CuInGa4Se8 (P-42m), neutral H interstitial, 28-atom cell, from the pure elements / OFR2 (remark: doubtful: it includes the strain energy of another functional's geometry) / ΔEf: 1.33 eV
TaSn2Pt2Se10 (P-3m1), neutral Sn-on-Pt antisite, 45-atom cell, from the pure elements / PET-OMat-S (machine-learned potential) (remark: doubtful: it includes the strain energy of another functional's geometry) / ΔEf: 0.28 eV
NbSnY (P4/nmm), neutral Y self-interstitial, 24-atom supercell, referenced to the pure elements / DFT-HSE06 (remark: doubtful: it includes the strain energy of another functional's geometry) / ΔEf: 3.58 eV
cubic antiperovskite HNa₃Te, neutral vacancy on the H sublattice, 40-atom supercell, referenced to the pure elements / DFT-r2SCAN / ΔEf: 1.27 eV